Simulation summary

| Compound | Symmetry | Case | Theory | Remark | Result |
|---|---|---|---|---|---|
| Lu2TiO5(001) | No. 63 | 5.1 Å thick layer | r²SCAN+D3(BJ)-ATM | - | surface formation energy 1.73 J m⁻² |
| Pd3AuSn(001) | No. 15 | 4.6 Å thick layer | HSE06 | - | calculated E_g 0.00 eV |
| Ni7Al3 | No. 12 | - | PBEsol | - | ΔE_f -0.49 eV/atom |
| TaW3S2Se6 | No. 187 | antimony on the selenium site (Sb_Se) (site 1 of 3), 1 in every 18 substituted | rev-vdW-DF2 | - | DOS near E_F (about ±0.4 eV) 0.218 states/eV per atom |
| Hf3S2Se2Te2 | No. 5 | - | PET-MAD-S 1.6+D3(BJ) (machine-learned potential) | - | B_0 30 GPa |
| La2Cu2O5 | No. 55 | hafnium on the lanthanum site (Hf_La), 1 in every 8 substituted | r²SCAN+SOC | - | DOS near E_F (about ±0.4 eV) 0.260 states/eV per atom |
| Ni6Sn7Bi | No. 6 | lead on the tin site (Pb_Sn) (site 5 of 7), 1 in every 14 substituted | PBEsol | - | DOS near E_F (about ±0.4 eV) 0.453 states/eV per atom |
| Pt3Ag5 | No. 166 | neutral hydrogen in an interstitial position (H_i), cell size N_atoms = 32 | WC | - | DOS near E_F (about ±0.4 eV) 0.402 states/eV per atom |
| Y3NiSn5 | No. 157 | neutral tin monovacancy (V_Sn) (10-fold site), 27-atom supercell, referenced to the pure elements | HSE06 | doubtful: it includes the strain energy of another functional's geometry | E_f 0.61 eV |
| V2MoO6(001) | No. 136 | 12.3 Å thick layer | HSEsol | - | calculated E_g 0.00 eV |
| Sb2Se2Te | R-3m | Ta substituting for Sb, 1 in 14 | HSE06 | - | calculated maximum bandgap in the neighbourhood of the Fermi energy 0.974 eV; calculated E_gap (HOMO-LUMO) 0.000 eV |
| Sc5Fe(100) | No. 12 | 20.4 Å thick layer | r2SCAN | - | surface formation energy 1.10 J m⁻² |